DFT results

| compound | symmetry | functional | result |
|---|---|---|---|
| GaGeO2(AsO4) | C2 | r2SCAN+rVV10 | density 4.03 g/cm^3; formation energy with respect to competing phases 121 meV per atom; atomisation energy per atom 4.68 eV/atom |
| Cs2NaAlAs2 | Ibam | r2SCAN+rVV10 | density 4.23 g/cm^3; formation energy with respect to competing phases -66 meV per atom; atomisation energy per atom 2.85 eV/atom |
| Pb2MnO4 | P42/mbc | r2SCAN+U | maximum magnetic moment on an individual atom 2.66 Bohr magnetons; saturation magnetization 0.00 T; lowest energy among non-FM spin configurations, referenced to FM -2 meV per magnetic atom |
| Zn2Ga2S5 | P1 | r2SCAN | shear modulus 31 GPa; Young's modulus 78 GPa |
| TeSeO5 | P-1 | r2SCAN+D4 | density 4.73 g/cm^3; formation energy with respect to competing phases 36 meV per atom |
| Mg5Pd6Si | Cmmm | r2SCAN | bulk elastic modulus 110 GPa |
| Fe3Ni4 | I4/mmm | r2SCAN | average volume per atom 11.2 Å³ per atom |
| BaRhPdInPb | P4/nmm | r2SCAN | average volume per atom 24.9 Å³ per atom |